Simulation summary

* uncovered, distorted (100) face of TaN in its cubic phase, surface Ta atom (bonded to 5 N, and to Cl of the adsorbate; 0.5 Å below the adsorbate-free surface's top heavy atom; one of 3 alike) beside reacted GaCl3 (split into Cl2Ga (on Ta) and Cl (on Ta)), adsorbate coverage of 0.65 per nm²: PBEsol ΔSCF on r²SCAN+rVV10 geometries (remark: its lab check passed, but had no case like this; the thin slab distorts; the surface is metastable, as it has a lower form; the slab is probably too thin, so it may be 0.4 eV off; other products may be lower) XPS chemical shift of Ta 4f7/2 from the substrate component -0.04 eV